Crystal; System; Theory; Remark; Nuclear quadrupole coupling constant e²qQ/h of ⁶¹Ni [MHz]
alpha-aluminum(III) oxide; Ni(i) center, charge +1, spin 1/2, about Ci symmetry, nucleus: Ni with 6 O at 2.01 to 2.13 Å and 2 Al at 2.18 Å, part of the defect and with the most spin; PBEsol on HSE06 geometries; not checked against measurements; -80.6